Simulation summary

Q: What does DFT (r2SCAN) give for the Y-Fe-Au compound Y₅FeAu₂ (Pbam)?
A: The mean Bader charge (Y) is 1.40 e, the mean Bader charge (Fe) is -2.41 e and the mean Bader charge (Au) is -2.30 e.

Q: What does DFT (r2SCAN) give for RbFeNbS₃ (rubidium iron niobium sulfide) (P2₁/m)?
A: The mean Bader charge (Rb) is 0.82 e, the mean Bader charge (Fe) is 0.66 e, the mean Bader charge (Nb) is 1.76 e and the mean Bader charge (S) is -1.08 e.

Task: estimate the DFT (r2SCAN) result for Li₄Sc₃NpSe₈ (lithium scandium neptunium selenide) (R3̄m).
Answer: mean Bader charge (Li) 0.91 e, mean Bader charge (Sc) 1.81 e, mean Bader charge (Np) 1.78 e and mean Bader charge (Se) -1.35 e

Q: What does DFT (r2SCAN) give for ScTi5In6 (Immm)?
A: The mean Bader charge (Sc) is 1.29 e, the mean Bader charge (Ti) is 0.86 e and the mean Bader charge (In) is -0.93 e.

Q: What does DFT (r2SCAN) give for the Ru-Zn compound RuZn₃ (I4/mmm)?
A: The mean Bader charge (Ru) is -0.52 e and the mean Bader charge (Zn) is 0.17 e.

Task: estimate the DFT (r2SCAN) result for the La-Pt-Al compound La₂Pt₉Al₁₆ (Immm).
Answer: mean Bader charge (La) 1.56 e, mean Bader charge (Pt) -3.69 e and mean Bader charge (Al) 1.88 e

Task: estimate the DFT (r2SCAN) result for the Fe-Rh-Pt compound Fe₅RhPt₄ (Pmmm).
Answer: mean Bader charge (Fe) 0.79 e, mean Bader charge (Rh) -0.57 e and mean Bader charge (Pt) -0.85 e

Task: estimate the r²SCAN+rVV10 result for RbIn₂SnBr₅ (rubidium indium tin bromide) (Cmc2₁).
Answer: mean Bader charge (Rb) 0.85 e, mean Bader charge (In) 0.72 e, mean Bader charge (Sn) 1.18 e and mean Bader charge (Br) -0.69 e

Q: What does DFT (r2SCAN) give for Ta2O5 (C2/m)?
A: The mean Bader charge (Ta) is 3.07 e and the mean Bader charge (O) is -1.23 e.

Task: estimate the r²SCAN+U result for Hg₃MoSe₂F₆ (P1̄).
Answer: mean Bader charge (Hg) 0.68 e, mean Bader charge (Mo) 2.62 e, mean Bader charge (Se) -0.13 e and mean Bader charge (F) -0.73 e

Task: estimate the r²SCAN+U result for Zn₂FeV₃O₈ (zinc iron vanadium oxide) (R3̄m).
Answer: mean Bader charge (Zn) 1.34 e, mean Bader charge (Fe) 1.88 e, mean Bader charge (V) 1.95 e and mean Bader charge (O) -1.30 e

Task: estimate the DFT (r2SCAN) result for Rb₂NaMgF₆ (rubidium sodium magnesium fluoride) (Fm3̄m).
Answer: mean Bader charge (Rb) 0.91 e, mean Bader charge (Na) 0.90 e, mean Bader charge (Mg) 1.79 e and mean Bader charge (F) -0.75 e

Q: What does DFT (r2SCAN) give for ScPtZn11 (C2/m)?
A: The mean Bader charge (Sc) is 1.56 e, the mean Bader charge (Pt) is -1.31 e and the mean Bader charge (Zn) is -0.02 e.

Task: estimate the r²SCAN+U result for BaLa₂Co₃O₉ (barium lanthanum cobalt oxide) (P1̄).
Answer: mean Bader charge (Ba) 1.57 e, mean Bader charge (La) 2.18 e, mean Bader charge (Co) 1.69 e and mean Bader charge (O) -1.22 e

Q: What does r²SCAN+rVV10 give for Cs₂Tl₁₂O₇ (cesium thallium oxide) (P3̄)?
A: The mean Bader charge (Cs) is 0.77 e, the mean Bader charge (Tl) is 0.57 e and the mean Bader charge (O) is -1.20 e.

Q: What does DFT (r2SCAN) give for the Mg-Pd-In compound MgPdIn₃ (P2₁/c)?
A: The mean Bader charge (Mg) is 1.55 e, the mean Bader charge (Pd) is -1.24 e and the mean Bader charge (In) is -0.10 e.